Calculated properties

According to M06, NaAgCdSeS (P3m1, trigonal) (-1.5% uniaxial strain along [1-100]) has a computed minimum direct energy gap of 1.510 eV.
According to r²SCAN, W3S2Se2Te2 (P3m1, trigonal) (remark: doubtful: the gap is so narrow that the bands may be crossed or inverted) has a computed minimum direct energy gap of 0.090 eV.